* α-quartz SiO2(10-10) at 7.6 vicinal silanol groups/nm², etch step (*O)3Si(OH) + HF(g) → (*O)2SiF(OH) + *OH (HF breaking the Si-O back bond), 1.31 nm² cell: r2SCAN+rVV10 Si-F distance at the transition state (a bond that the reaction forms) 1.88 Å, O-H distance at the transition state (a bond that the reaction forms) 1.04 Å, scissile F–H bond length in the transition structure 1.43 angstrom, scissile Si–O bond length in the transition structure 1.85 angstrom, lower bound on the magnitude of the TS imaginary frequency 218 cm^-1